First-principles data

1. IrCoCu2Al4 (Cmm2), Ni_{Co} defect, 1 out of 4: DFT (PBE) density of states within about 0.4 eV of the Fermi energy 0.175 states/eV per atom
2. alpha-KHF2 (I4/mcm), O substituting for F, 1 in 16: HSE03 computed largest Eg near the Fermi energy 4.364 eV, computed HOMO-LUMO gap 3.541 eV, total spin moment ms of the cell 1 μB, largest atomic spin magnetic moment 0.369 μB
3. nickel thiogallate (NiGa2S4), v_{Ni}⁰ defect in a sheet, 28-atom simulation cell, with respect to the elemental phases: DFT (PBE) ΔEf 1.20 eV
4. ordered Mg0.5Zn0.5Se(11-20) slab (P3m1), 8.3 Å thick film: DFT (PBE) EA 3.69 eV